Sn2WCrS8 [No. 25] by optB88-vdW → density of states within about 0.4 eV of the Fermi level 0.404 states/eV per atom
Ti3CN2 [Immm], (001) surface, 4.5 Å film by DFT-r2SCAN → work function 3.05 eV
LiGdSe2 [No. 166], neutral lithium vacancy defect, relative to the pure elements, supercell of 28 atoms by DFT-PBEsol → formation energy 2.99 eV
ScInN2 [No. 156] by DFT-PBE → calculated smallest direct gap 1.391 eV
Pb2Ge2SSeTe2 [Pmm2] by DFT-PBE (remark: doubtful: the cell and its end members may not have kept one structure) → energy of mixing from Pb4SSeTe2 and Ge4SSeTe2 in the Pmm2 structure 38.14 meV/atom
GeSiO4 [No. 65], antimony dopant on a germanium site, 1 out of 4 by DFT-PBEsol → substitution energy 3.53 eV
Pb2OFCl [No. 67], (110)-oriented surface, t_film = 10.6 Å by DFT-HSE06 → ionization energy 6.35 eV
Bi4PO4Cl [No. 12], (010)-oriented surface, t_film = 3.8 Å by vdW-DF-C09 (remark: doubtful: it includes the strain energy of another functional's geometry) → surface energy 0.76 J/m2
AlP [I-4m2], neutral P vacancy, under -2% of biaxial strain in the (001) plane, 32-atom cell, Al-rich by PBE+D3(BJ) (remark: doubtful: it includes the strain energy of another functional's geometry) → formation energy 2.86 eV
GeBiSbTe4 [No. 160], 2D sheet, 1 layer thick by rev-vdW-DF2 (remark: doubtful: it includes the strain energy of another functional's geometry) → formation energy -0.08 eV/atom
VMoN2 [No. 194] by MACE-MPA-0 (machine-learned potential) → volume 9.5 Å³/atom
CdZnS2 [No. 160], neutral cadmium interstitial, relative to the pure elements, supercell of 28 atoms by PET-MAD-S 1.6 (machine-learned potential) → formation energy 2.80 eV
HfWTi2O8 [No. 25], bismuth dopant on a titanium site (site 1 of 2), 1 out of 4 by WC (remark: doubtful: it includes the strain energy of another functional's geometry) → substitution energy 5.73 eV
MnP-type nickel monogermanide, aluminum dopant on a germanium site, 1 out of 16 by MACE-MPA-0 (machine-learned potential) → substitution energy -0.41 eV
Ca2PI [No. 166] by AM05 (remark: doubtful: it includes the strain energy of another functional's geometry) → formation energy -1.53 eV/atom
In2NP, (100)-oriented slab, around 8 Å in thickness, indices relative to the ordered structure's axes by HSEsol → calculated band gap 1.60 eV